Calculated properties

* TiN(100) (bare) versus OH-terminated a-SiO₂ at 4.1 per nm², initial uptake of trimethylindium after the inhibitor (dimethylamino)trimethylsilane (100 Pa; a full layer wherever it stays), precursor at 10 Pa: transition-state theory on r²SCAN+rVV10 (no better than guessing on published processes) (remark: this method missed its lab check on sticking probabilities; first steps on ideal surfaces, not a film's selectivity; one patch of a glass that a learned potential made; the limits are for a further step that takes 1 s or no time; the slab has a lower form; this approach missed its lab check on selectivity; uptake on SiO2 may be too high) lower limit of log10 of the uptake rate on TiN(100) over that on SiO2 (150 °C) 9.8, lower limit of log10 of the uptake rate on TiN(100) over that on SiO2 (250 °C) 5.7, upper limit of log10 of the uptake rate on TiN(100) over that on SiO2 (150 °C) 14.0, upper limit of log10 of the uptake rate on TiN(100) over that on SiO2 (250 °C) 12.6